rhombohedral In2Ga2SeTe3 (R3m, No. 160), -3.6% biaxial strain in the (0001) plane, other dimensions held
functional: r2SCAN meta-GGA
remark: doubtful
density of states within about 0.2 eV of the Fermi energy: 0.344 states/eV per atom
E_strain: 23.88 meV per atom

Sn4S6SeTe (R3m), +3.6% shear strain between [11-20] and [0001]
functional: PET-OMat-S (machine-learned potential)
E_strain: 2.179 meV per atom
shear stress: 0.752 GPa

tetragonal Hf5Zn4Al (P4/mmm, No. 123)
functional: r²SCAN+SOC
remark: doubtful
density of states within about 0.2 eV of the Fermi energy: 0.379 states/eV per atom

cubic Hf4Rh4Sb3As (P-43m, No. 215), on the lattice of Ti4Rh4Sb3As
functional: M06-SX
calculated lowest direct band-gap energy E_dir: 1.761 eV